First-principles data

Crystal & Space group & Case & Method & Result \\
\hline
Pb2ZrGeN4 & Cm & -3% biaxial strain in the (100) plane, other dimensions held & DFT (PBEsol) & hole effective mass (harmonic mean over directions) 0.640 m₀; strain energy per atom 20.63 meV/atom; ⟨σ$_{∥}$⟩ (tension positive) -6.943 GPa \\
monoclinic Y$_{2}$GaInSc$_{2}$N$_{6}$ & C2 & - & DFT (PBEsol) & hole effective mass (harmonic mean over directions) 0.613 m₀ \\